DFT results

| Formula | Symmetry | System | Method | Remark | Top optical phonon [cm-1] |
|---|---|---|---|---|---|
| YCdRbBr5Cl | #1 | +2% uniaxial deformation along [001] | r2SCAN | without LO-TO splitting | 247 |